clean Si(100)-p(2×2) buckled-dimer surface after addition of 3.4 F atoms per nm², recoil ejection of F from the surface, momentum imparted along the outward normal to the topmost atom, F, held to the surface by 1 F-Si bond, 1.18 nm² surface cell at 0 K by PBEsol on r2SCAN geometries (remark: the same calculation in r2SCAN missed its lab check on differences between elements' cohesive energies) => frozen-atom removal energy (to take neutral F far away with every atom frozen) 6.11 eV
rearranged NH2/NH-functionalized a-Si3N4 surface, recoil ejection of NH from the surface, outward momentum normal to the surface imparted to the entire NH moiety, attached via 2 N–Si bonds with its N lying 2.12 Å beneath the topmost atom, 1.16 nm² simulation cell, 0 K by HSE06 on r2SCAN geometries (remark: not checked against measurements; a learned potential made the glass) => frozen-atom removal energy (to take neutral NH far away with every atom frozen) 7.33 eV
clean Si0.5Ge0.5(100)-p(2×2) surface with buckled dimers, recoil ejection of Ge from the surface, kick along the outward normal to the Ge atom, which has 1 Ge-Ge and 2 Ge-Si bonds to the surface and lies 0.01 Å below the highest atom, 1.22 nm² cell at 0 K by PBEsol on r2SCAN geometries (remark: not checked against measurements) => frozen-atom removal energy (to take neutral Ge far away with every atom frozen) 5.75 eV
aminated monoclinic HfO2(001), with 3.8 bridging NH2 and 3.8 bridging OH per nm², recoil ejection of OH from the surface, outward momentum normal to the surface imparted to the entire OH moiety, attached via 2 O–Hf bonds with its O lying 1.69 Å beneath the topmost atom, 1.06 nm² simulation cell, 0 K by RPBE on r2SCAN geometries (remark: not checked against measurements) => frozen-atom removal energy (to take neutral OH far away with every atom frozen) 5.87 eV
amorphous SiO2 with 1.4 free OH per nm², recoil ejection of O from the surface, kick along the outward normal to the O atom, which has 2 O-Si bonds to the surface and lies 0.64 Å below the highest atom, 1.45 nm² cell at 0 K by r2SCAN+rVV10 on r2SCAN geometries (remark: not checked against measurements; a learned potential made the glass) => frozen-atom removal energy (to take neutral O far away with every atom frozen) 9.33 eV
O/TiN(100) at a coverage of 5.6 atoms/nm² on the initially bare surface, recoil ejection of O from the surface, PKA: outermost O with 2 O–Ti bonds to the surface, direction: outward normal, cell: 0.71 nm², temperature: 0 K by r2SCAN+rVV10 on r2SCAN geometries (remark: not checked against measurements) => frozen-atom removal energy (to take neutral O far away with every atom frozen) 8.69 eV